Calculated properties

With HSE, we obtain for an O atom (bonded to 3 Al at 1.72 to 1.93 Å; 2.9 Å from the defect's centre; 2.9 Å into the amorphous Al2O3 from the interface) at an O vacancy with 2 N in place of 2 O beside it (charge +3; spin moment 1 μB; 0.5 Å into the amorphous Al2O3 from the interface) in a stack of amorphous Al2O3 on amorphous InGaZnO4 (remark: one small model of the interface; includes a wider rearrangement of the stack; an unsure alignment; atoms move off their sites) a net charge on O from ground-state IAO population analysis of -0.89 e.

With r²SCAN, we obtain for a nearest-neighbor H<sub>i</sub>–Ta<sub>W</sub> pair in tungstenite (tungsten disulfide) in No. 194 (2H polytype, at the measured lattice, charge 0, atom: Ta with 1 H at 1.91 Å and 6 S at 2.42 to 2.47 Å, part of the defect) a ground-state partial charge on tantalum from Bader analysis of 1.76 e.

Calculations on the etch step (*Si)3SiCl + H2O(g) → (*Si)2SiCl(OH) + *SiH (H2O breaking the Si-Si back bond) on Cl-terminated Si(111) (one Cl per surface Si atom) (periodic slab with a lateral area of 1.15 nm²) with HSE06-D3(BJ)//r2SCAN+rVV10 with a CCSD(T) cluster correction (remark: not checked against measurements) yield a ΔE<sub>ads</sub> prior to reaction (< 0 when bound) of -0.09 eV and a reaction energy from separated reactants to product of 0.50 eV.

With rev-vdW-DF2, we obtain for the reaction Hf(N(CH3)2)3(Cp)* + H* → Hf(N(CH3)2)3* + CpH* on Si-terminated HfSi(210) (axes b < c < a) (remark: this method missed its lab check; the path may rise further; only an estimate, as no saddle converged) an E<sub>a</sub> relative to separately adsorbed reactants of 0.56 eV.

Calculations on the point defect Sr<sub>Hf</sub> in hafnium oxide in No. 29 (total magnetic moment 2 μB for q = +2 and 1 μB for q = +1, metastable configuration at q = +1) with DD-r2SCAN (remark: the same atoms are lower as another defect; such values missed their lab check) yield a ħΩ (charge +2, +2/+1 configuration coordinate) of 28 meV, a ΔE<sub>rel</sub> at q = +1, initial geometry q = +2 of 1.45 eV, a Huang–Rhys factor on the q = +1 potential energy surface, starting from the q = +2 structure of 43, a ħΩ (charge +1, +2/+1 configuration coordinate) of 30 meV and an emission linewidth at 0 K for electron capture by the +2 charge state of 0.57 eV.

Calculations on a C atom (in C6H5CoO; bonded to H, 2 C and Co; one of 5 alike) of the adsorbed product of the step CoCp(CO)2 → Co(C5H5)(CO)* + CO* on bare TiN (100) substrate (areal coverage of 0.86 per square nanometer) with RPBE ΔSCF on r2SCAN+rVV10 geometries (remark: not checked against measurements; the product may have lower forms) yield a core-level C 1s binding-energy shift (relative to C bonded to H, 2 C and Co in gaseous CoCp(CO)2, after adding the adsorbate-free surface's work function) of -3.57 eV.

Calculations on the point defect N<sub>O</sub> in hexagonal lanthanum oxide in No. 164 (spin state with total moment 0 μB for defect charge +5 and 1 μB for defect charge +4) with r²SCAN (remark: an unsure charge correction; the host also self-traps holes; such barriers missed their lab check, and real ones can be far lower) yield a classical hole capture barrier at charge +4 from the configuration coordinate diagram of 0.15 eV and an E<sub>b</sub> (Marcus), hole capture, q = +4 of 0.15 eV.

With LAK on r2SCAN geometries, we obtain for an O atom (bonded to 2 In and 2 Zn; 3.04 Å from the defect) at an O vacancy (charge +2; the missing O was bonded to 4 Zn; nearest metals Zn at 2.5 Å, Zn at 2.6 Å, Zn at 2.6 Å, Zn at 2.9 Å and Zn at 3.0 Å) in a-InGaZnO (In:Ga:Zn = 5:1:6) (remark: such values missed their lab check; a learned potential made the glass) a C_Q(¹⁷O) of -1.92 MHz.

With B3LYP-D4/C-PCM with 12 explicit outer waters, we obtain for the aqueous [Co(C<sub>2</sub>O<sub>4</sub>)<sub>2</sub>(H<sub>2</sub>O)<sub>2</sub>]⁻ ion (octahedral, singlet, ligand bound by 4 carboxyl O; ligand, in any protonation state: oxalate) a mean length of the Co–O bonds to the ligand's carboxyl donors of 1.901 Å, an average cobalt–water bond length of 1.929 Å, a count of donated hydrogen bonds to outer-sphere water of 4 and a number of H-bonds accepted from outer-shell waters of 6.

Calculations on the product complex of the gas-phase abstraction Ru(CH3)Cp(CO)2 + O → Ru(CH2)Cp(CO)2 + OH (triplet) with PW6B95-D3(BJ)//ωB97X-D3(BJ) (remark: not checked against measurements) yield an enthalpy relative to the separated reactants at 298 K of -43.7 kJ mol⁻¹.

Calculations on a nearest-neighbor Li<sub>Ga</sub>–Fe<sub>Ga</sub> pair in monoclinic gallium oxide (charge +1, spin 3, on the Ga site with 4 O at a mean 1.84 Å and the Ga site with 6 O at a mean 2.00 Å, about C1 symmetry, nucleus: Ga with 4 O at 1.82 to 1.90 Å, 5.42 Å from the atom with the most spin) with DD-PBE0 on HSE06 geometries yield an atomic spin population (Voronoi partitioning) of -0.006 electrons.

Calculations on a nearest-neighbor Cu<sub>i</sub>–Hf<sub>Si</sub> pair in α-quartz silica (charge +2, spin 1/2, about C1 symmetry, nucleus: O with 1 Si at 1.65 Å, 1 Hf at 2.00 Å and 1 Cu at 2.08 Å, 2.08 Å from the atom with the most spin) with PBEsol on HSE06 geometries yield an isotropic hyperfine parameter a for ¹⁷O of -32.5 MHz, a ¹⁷O dipolar hyperfine coupling T (A∥ = a<sub>iso</sub> + 2T) of -14.0 MHz, a C<sub>Q</sub>(¹⁷O) of 3.77 MHz and an atomic spin population (Voronoi partitioning) of 0.082 electrons.

With RPBE//rev-vdW-DF2, we obtain for HI on the Si-terminated IrSi(011) surface (axes b < a < c) with a precoverage of 8.9 I per nm² (simulation cell of 1.57 nm² in the surface plane) (remark: the same calculation in rev-vdW-DF2 missed its lab check on clean surfaces) an energy of adsorption (negative = exothermic) of 0.11 eV.

With PBE0-D3(BJ)//ωB97X-D3(BJ), we obtain for the product adduct of the vapor-phase abstraction step Zn(C<sub>2</sub>H<sub>5</sub>)<sub>2</sub> + O → Zn(CH<sub>3</sub>CH)(C<sub>2</sub>H<sub>5</sub>) + OH (in the S = 1 spin state) (remark: not checked against measurements) an enthalpy relative to the separated reactants at 298 K of -203.4 kJ mol⁻¹.

With r2SCAN+rVV10 with HSE06 band edges, we obtain for the point defect Mn<sub>i</sub> in zinc telluride (remark: a lower state may be missing; the guest may have taken a host atom's site; spin-orbit coupling matters here, and is left out; less sure for a partly filled d or f shell) a trap level E<sub>t</sub> − E<sub>v</sub> (2+/+) of 0.89 eV, a trap depth E<sub>c</sub> − E<sub>t</sub> (2+/+) of 1.44 eV, a trap level E<sub>t</sub> − E<sub>v</sub> (+/0) of 1.41 eV and a trap depth E<sub>c</sub> − E<sub>t</sub> (+/0) of 0.92 eV.

With r2SCAN + one-dimensional multiphonon theory with HSE06 coupling, we obtain for the point defect S<sub>O</sub> in HZO in No. 7 (on the O sublattice with 2 Hf and 1 Zr neighbours, average bond length 2.11 Å, total magnetization 1 μB for q = +3 and 0 μB for q = +2, in a metastable structure at q = +3) (remark: one charge is never the lowest (negative U); one charge would lose its carrier to a band; the host also self-traps holes; from an extrapolated curve; such values missed their lab check badly, and real capture can be far faster) a direct nonradiative multiphonon hole capture cross section at room temperature, initial charge state +2 of 3.4e-23 cm².